Simulation summary

Si-doped Σ5 (210)[001] symmetric tilt grain boundary of bcc W (substitutional at a W site 1.1 Å from the GB plane, one solute per 0.90 nm²) was studied in r²SCAN (remark: this method missed its lab check), where its E_seg relative to a substitutional site in bulk W (negative if bound) equals -0.86 eV.